{"compound": "La4Ir2Br", "space_group": "R-3m", "method": "r2SCAN+rVV10", "electronic density of states at the Fermi level N(EF) [per eV per atom]": 0.59}